First-principles data

1. chlorine-passivated Si(100)-2×1 surface with a single Cl on every dimer atom, surface Si atom (bonded to 3 Si, and to C of the adsorbate; 1.8 Å below the adsorbate-free surface's top heavy atom) beside reacted AlHMe2 (split into CH4AlCl (with Cl from the slab, on Cl) and CH3 (on Si)), areal coverage of 0.85 per square nanometer: r²SCAN+rVV10 (remark: other products may be lower) smallest bonded Si–Si distance 2.37 Å, longest Si–Si bond length 2.44 Å, silicon–carbon bond distance to the adsorbate 1.87 Å